Simulation summary

rutile VO2 [P42/mnm], molybdenum-for-vanadium substitution, 1/8 substitution by r²SCAN+rVV10 -> substitution energy 1.43 eV